Calculated properties

* V_N near the interface of coherently strained Al0.5Ga0.5N on GaN(0001), 6.1 Å into the Al0.5Ga0.5N from interface 1, the Ga face, (0001), of GaN against Al0.5Ga0.5N, at a site bonded to 2 Al + 2 Ga: TASK (remark: one site in one model; the same calculation in HSE06 missed its lab check) effective correlation energy U_eff at charge state +2 -0.17 eV, effective correlation energy U_eff at charge state +1 2.99 eV, effective correlation energy U_eff at charge state 0 0.32 eV
* Si on C's site near the interface of nitrided SiO2 on the polar faces of 4H-SiC, 3.1 Å into the 4H-SiC from interface 2, the C face, (000-1), of 4H-SiC against nitrided SiO2, at a site bonded to 4 Si: TASK (remark: one site in one model; includes a wider rearrangement of the stack; not converged with the cell's size; a broken-symmetry spin state; the same calculation in HSE06 missed its lab check) effective correlation energy U_eff at charge state +3 0.09 eV, effective correlation energy U_eff at charge state +2 -0.28 eV
* V_O defect in the interface region of HfSiO4 on Si(001), 0.7 Å into the amorphous HfSiO4 from interface 2, the lower (001) face of Si against HfSiO4, at a site bonded to 2 Hf + 1 Si: TASK (remark: one site in one model; not converged with the cell's size; a lower structure may be missing; the same calculation in HSE06 missed its lab check) effective correlation energy U_eff at charge state +1 -0.28 eV
* near-interface V_Ge at SiO2/relaxed Si0.25Ge0.75(001), 9.0 Å into the Si0.25Ge0.75 from interface 2, at a site bonded to 3 Ge + 1 Si: TASK (remark: one site in one model; not converged with the cell's size; the same calculation in HSE06 missed its lab check) effective correlation energy U_eff at charge state -3 0.43 eV
* interstitial H near the interface of SiO2 on Si(001) under 1.5% biaxial tension, 1.2 Å into the amorphous SiO2 from interface 1, bonded to 1 Si at charge +1, bonded to 1 H at charge -1: HISS (remark: one site in one model; includes a wider rearrangement of the stack; its rebonding leaves an atom further out short of a bond; the defect moves or rebonds away from this site; the H stays a proton, with its electrons on the stack's own atoms; not converged with the cell's size; its depth differs with its charge; the same calculation in HSE06 missed its lab check) effective correlation energy U_eff at charge state 0 -0.41 eV
* oxygen interstitial close to the amorphous HfO2/amorphous In3GaZn2O8 interface, 4.3 Å into the amorphous In3GaZn2O8 from interface 2, bonded to 1 In + 2 O at charge +2, bonded to 3 In + 1 Zn at charge -2: TASK (remark: one site in one model; not converged with the cell's size; its depth differs with its charge; the same calculation in HSE06 missed its lab check) effective correlation energy U_eff at charge state +1 -0.58 eV
* silicon vacancy (V_Si) in the vicinity of the Si(001)-HfO2 interface, 3.0 Å into the Si from interface 2, the lower (001) face of Si against HfO2, at a site bonded to 4 Si: HISS (remark: one site in one model; a broken-symmetry spin state; the same calculation in HSE06 missed its lab check) effective correlation energy U_eff at charge state -1 0.58 eV
* O interstitial in amorphous In-Ga-O (In:Ga = 1:1), at a site where it rests at charge 0 as a peroxide ion, with O bonded to In at 2.26 Å, In at 2.31 Å, In at 2.41 Å, and O bonded to In at 2.16 Å, In at 2.30 Å: r²SCAN (remark: a learned potential made the glass; not checked against measurements, and a related check on crystals missed; a single hole may be bound too weakly; one site in one model; a lower form of another sort isn't counted) correlation energy U -0.47 eV
* S vacancy near the interface between amorphous Al2O3 and monolayer MoS2, Al2O3 on top, 1.5 Å into the monolayer MoS2 from interface 1, at a site bonded to 3 Mo: HISS (remark: one site in one model; a broken-symmetry spin state; the same calculation in HSE06 missed its lab check) effective correlation energy U_eff at charge state 0 1.06 eV, effective correlation energy U_eff at charge state -1 0.84 eV
* interstitial H near the interface of SiO2 on the polar faces of Al0.25Ga0.75N, 0.0 Å into the amorphous SiO2 from interface 2, the N face, (000-1), of Al0.25Ga0.75N against SiO2, bonded to 1 O at charge +1, bonded to 1 N at charge -1: r²SCAN (remark: one site in one model; the H stays a proton, with its electrons on the stack's own atoms; its depth differs with its charge; the same calculation in HSE06 missed its lab check) effective correlation energy U_eff at charge state 0 -0.03 eV
* interstitial H in the Si3N4/Si(111) interface region, 2.4 Å into the Si from interface 1, bonded to 1 Si at charge +1, bonded to 1 Si at charge -1: TASK (remark: one site in one model; the same calculation in HSE06 missed its lab check) effective correlation energy U_eff at charge state 0 -0.59 eV
* H interstitial near the o-HfO2(100)/a-SiO2 interface, 4.0 Å into the orthorhombic HfO2 from interface 2, bonded to 1 O at charge +1, bonded to 3 Hf at charge -1: HSE (remark: one site in one model; the H stays a proton, with its electrons on the stack's own atoms; this method missed its lab check) effective correlation energy U_eff at charge state 0 -2.46 eV
* an O vacancy near the interface of Al2O3 on Al0.25Ga0.75N(0001), 3.1 Å into the amorphous Al2O3 from interface 1, the Ga face, (0001), of Al0.25Ga0.75N against Al2O3, at a site bonded to 3 Al: HSE (remark: one site in one model; not converged with the cell's size; a lower structure may be missing; this method missed its lab check) effective correlation energy U_eff at charge state +1 -0.75 eV
* germanium vacancy (V_Ge) in the vicinity of the Ge(001)-SiO2 interface, 7.7 Å into the Ge from interface 1, at a site bonded to 4 Ge: TASK (remark: one site in one model; not converged with the cell's size; the same calculation in HSE06 missed its lab check) effective correlation energy U_eff at charge state 0 0.28 eV, effective correlation energy U_eff at charge state -1 0.24 eV, effective correlation energy U_eff at charge state -2 0.48 eV, effective correlation energy U_eff at charge state -3 0.35 eV
* oxygen interstitial close to the amorphous Al2O3/amorphous In3GaZn2O8 interface, 6.2 Å into the amorphous In3GaZn2O8 from interface 2, bonded to 1 In + 2 O at charge +2, bonded to 2 In + 1 Zn at charge -2: r²SCAN (remark: one site in one model; not converged with the cell's size; the same calculation in HSE06 missed its lab check) effective correlation energy U_eff at charge state +1 0.33 eV
* V_Al near the interface of coherently strained Al0.25Ga0.75N on GaN(0001), 1.0 Å into the Al0.25Ga0.75N from interface 2, the N face, (000-1), of GaN against Al0.25Ga0.75N, at a site bonded to 4 N: TASK (remark: one site in one model; the defect moves or rebonds away from this site; a broken-symmetry spin state; the same calculation in HSE06 missed its lab check) effective correlation energy U_eff at charge state +2 -0.99 eV, effective correlation energy U_eff at charge state +1 0.36 eV
* interstitial O at the interface between SiO2 and Si0.75Ge0.25(001) strained to the Si lattice, 2.4 Å into the amorphous SiO2 from interface 1, bonded to 2 Si at charge 0, bonded to 2 Si at charge -2: r²SCAN (remark: one site in one model; the defect moves or rebonds away from this site; its depth differs with its charge; the same calculation in HSE06 missed its lab check) effective correlation energy U_eff at charge state -1 0.70 eV
* near-interface V_Si at SiO2/relaxed Si0.5Ge0.5(001), 8.9 Å into the Si0.5Ge0.5 from interface 2, at a site bonded to 2 Ge + 2 Si: HSE (remark: one site in one model; not converged with the cell's size; this method missed its lab check) effective correlation energy U_eff at charge state 0 0.31 eV, effective correlation energy U_eff at charge state -1 0.24 eV
* interstitial H near the interface of SiO2 on GaN(1-100), 0.1 Å into the amorphous SiO2 from interface 1, bonded to 1 N at charge +1, bonded to 1 N at charge -1: TASK (remark: one site in one model; the H stays a proton, with its electrons on the stack's own atoms; its depth differs with its charge; the same calculation in HSE06 missed its lab check) effective correlation energy U_eff at charge state 0 0.05 eV
* hydrogen interstitial close to the amorphous La2O3/amorphous SiO2 interface, 4.0 Å into the amorphous La2O3 from interface 1, bonded to 1 O at charge +2, bonded to 2 La at charge -1: TASK (remark: one site in one model; the H stays a proton, with its electrons on the stack's own atoms; not converged with the cell's size; a charge may be bound only by the small cell; its depth differs with its charge; the same calculation in HSE06 missed its lab check) effective correlation energy U_eff at charge state +1 3.85 eV
* Zn substituting for Si near the a-SiO2/a-InGaZnO4 interface, 5.7 Å into the amorphous SiO2 from interface 2, at a site bonded to 4 O: r²SCAN (remark: one site in one model; includes a wider rearrangement of the stack; involves a charge at which the stack's own anions bond to each other; the same calculation in HSE06 missed its lab check) effective correlation energy U_eff at charge state -1 0.44 eV
* vacant Ga site near the interface of pseudomorphic In0.5Ga0.5As on InP(001), 8.1 Å into the In0.5Ga0.5As from interface 1, at a site bonded to 4 As: HSE (remark: one site in one model; the defect moves or rebonds away from this site; a broken-symmetry spin state; this method missed its lab check) effective correlation energy U_eff at charge state -1 -0.37 eV
* near-interface O vacancy in a-SiO2/β-Ga2O3(-201), 1.7 Å into the β-Ga2O3 from interface 1, at a site bonded to 3 Ga: TASK (remark: one site in one model; a nearby site is lower; a lower state of another sort isn't counted; not converged with the cell's size; the same calculation in HSE06 missed its lab check) effective correlation energy U_eff at charge state +1 -0.09 eV
* oxygen vacancy (V_O) close to the interface between amorphous La2O3 and amorphous HfO2, 0.5 Å into the amorphous HfO2 from interface 1, at a site bonded to 2 Hf + 2 La: r²SCAN (remark: one site in one model; the same calculation in HSE06 missed its lab check) effective correlation energy U_eff at charge state 0 0.50 eV, effective correlation energy U_eff at charge state -1 0.24 eV
* interstitial H near the interfaces of the Si(001)/SiO2/Hf0.5Zr0.5O2 stack, 1.3 Å into the amorphous SiO2 from interface 1, the upper (001) face of Si against SiO2, bonded to 1 Si at charge +1, bonded to 1 Si at charge -1: HSE (remark: one site in one model; its rebonding leaves an atom further out short of a bond; not converged with the cell's size; its depth differs with its charge; this method missed its lab check) effective correlation energy U_eff at charge state 0 0.24 eV
* S substituting for O near the interface of amorphous HfO2 on single-layer MoS2, 1.4 Å into the amorphous HfO2 from interface 2, at a site bonded to 3 Hf: TASK (remark: one site in one model; a nearby site is lower; a lower state of another sort isn't counted; includes a wider rearrangement of the stack; not converged with the cell's size; an unsure charge correction; its depth differs with its charge; the same calculation in HSE06 missed its lab check) effective correlation energy U_eff at charge state +4 1.89 eV
* N substituting for O near the a-Al2O3/a-InGaZn4O7 interface, 6.4 Å into the amorphous InGaZn4O7 from interface 1, at a site bonded to 1 Ga + 1 In + 2 Zn: HISS (remark: one site in one model; includes a wider rearrangement of the stack; not converged with the cell's size; the same calculation in HSE06 missed its lab check) effective correlation energy U_eff at charge state +3 0.00 eV, effective correlation energy U_eff at charge state +2 0.26 eV
* extra carbon atom in an interstitial position near the Al2O3/SiC(0001) boundary (4H polytype), 4.4 Å into the amorphous Al2O3 from interface 2, the C face, (000-1), of 4H-SiC against Al2O3, bonded to 1 Al + 2 O at charge +2, bonded to 3 Al + 1 O at charge -2: TASK (remark: one site in one model; includes a wider rearrangement of the stack; not converged with the cell's size; the same calculation in HSE06 missed its lab check) effective correlation energy U_eff at charge state +1 -1.36 eV, effective correlation energy U_eff at charge state 0 0.98 eV
* arsenic on the gallium site near the HfO2/GaAs(110) interface, 1.1 Å into the GaAs from interface 2, the lower (110) face of GaAs against HfO2, at a site bonded to 3 As + 1 O: HISS (remark: one site in one model; includes a wider rearrangement of the stack; the defect moves or rebonds away from this site; not converged with the cell's size; the same calculation in HSE06 missed its lab check) effective correlation energy U_eff at charge state -1 -0.62 eV, effective correlation energy U_eff at charge state -2 0.78 eV, effective correlation energy U_eff at charge state -3 0.04 eV
* interstitial O near the interface of amorphous Al2O3 on β-Ga2O3(-201), 4.2 Å into the β-Ga2O3 from interface 1, bonded to 2 O at charge +2, bonded to 3 Ga at charge -2: HSE (remark: one site in one model; not converged with the cell's size; this method missed its lab check) effective correlation energy U_eff at charge state -1 -0.73 eV
* O_i in a-In-Ga-Zn-O (In:Ga:Zn = 1:4:1), at a site where it rests at charge 0 as a peroxide ion, with O bonded to Ga at 1.92 Å, Ga at 1.95 Å, and O bonded to Ga at 2.03 Å, Zn at 2.06 Å: HSE06 (relaxed in HSE06) (remark: a learned potential made the glass; not checked against measurements, and a related check on crystals missed; one site in one model; includes a lasting rearrangement of the glass) correlation energy U -0.82 eV
* interstitial H near the interface of Si2N2O on Si(001), 1.3 Å into the Si from interface 2, bonded to 2 Si at charge +1, bonded to 1 Si at charge -1: TASK (remark: one site in one model; the same calculation in HSE06 missed its lab check) effective correlation energy U_eff at charge state 0 0.01 eV